## Si28B6P4O75 model of BPSG with three B and two P for every 14 Si, reaction B-O + H2 → B-H + H-O of one molecule with one B-O bond, one representative bond, r = 1.35 Å, attacked atom B (neighbors O ×3), leaving atom O (neighbors B ×1, Si ×1, bond angle 142°)
rev-vdW-DF2 on r²SCAN+rVV10 geometries results
remark: barely checked against measurements; the glass is a bond-switching model; probably about 0.2 eV too low, to judge by coupled cluster on molecules
transition-state energy relative to the gas-phase molecule and pristine glass: 2.01 eV
barrier to reaction from the molecule's energetically most favourable state beside the bond: 2.12 eV

## interstitial H near the interface of SiO2 on the polar faces of GaN, N-face GaN(000-1)/a-SiO2 interface 2, 0.1 Å inside the SiO2, first shell of 1 N for defect charge +1 and 1 Si for -1
HSE06 results
remark: one site in one model; the H stays a proton, with its electrons on the stack's own atoms; this method missed its lab check
a_iso (29Si, atom with the most spin, q = 0): -878.6 MHz

## SiH2Cl2 adsorbed on the Si-terminated HfSi(210) surface (b < c < a)
detailed balance with unit sticking on optB88-vdW//rev-vdW-DF2 results
remark: the same calculation in rev-vdW-DF2 missed its lab check on binding energies
lg(k_des/s⁻¹) at T = 200 °C: -0.8
lg(k_des/s⁻¹) at T = 300 °C: 2.2
lg(k_des/s⁻¹) at T = 400 °C: 4.3

## ZrCp(NMe2)3 adsorbed on bare Ge(100), with buckled dimers (p(2×2)), coverage 0.78 × 10¹⁴ cm⁻², molecular state
r²SCAN+rVV10 results
net Bader charge of the adsorbate: 0.18 e
adsorption-induced vacuum level shift: -1.95 eV